At the r2SCAN meta-GGA level, BAs (F-43m) (in shear on (111) along [1-10], other stresses relaxed) shows a minimum phonon frequency over q-points commensurate with a small supercell at a shear strain of 28% (excluding acoustic modes at Γ, imaginary given as negative) of 3.94 THz.